{"compound": "Mg5 S1 Se2 Te3 Zn1", "space_group": "Pm, #6", "method": "r2SCAN-L", "remark": "doubtful: it includes the strain energy of another functional's geometry", "energy of mixing ΔE_mix (reference states: Zn6SSe2Te3 and Mg6SSe2Te3, both in space group Pm) [meV per atom]": 17.23}